Te-site S at the 30° Cd-core Shockley partial in CdTe (cadmium telluride) in F-43m, #216 (Burgers vector 1/6⟨112⟩, line along ⟨110⟩, glide plane (111), core structure: glide set, unreconstructed, one defect per 18.5 Å of line) was studied in r2SCAN, where its distance from S to its nearest atom (in the bulk, charge 0) equals 2.60 Å, its Löwdin charge of S (in the bulk, charge 0) equals -1.10 e and its relaxation volume (in the bulk, charge 0) equals -22.9 Å³.
Within r2SCAN, S substituting for Zn at the Zn core of a 30° Shockley partial in ZnS (zinc sulfide) in F-43m, #216 (Burgers vector 1/6⟨112⟩, line along ⟨110⟩, glide plane (111), core structure: glide set, unreconstructed, one defect per 15.2 Å of line) is found to have a distance from S to its nearest atom (in the bulk, charge 0) of 2.34 Å, a Löwdin charge of S (in the bulk, charge 0) of 0.07 e and a relaxation volume (in the bulk, charge 0) of 9.3 Å³.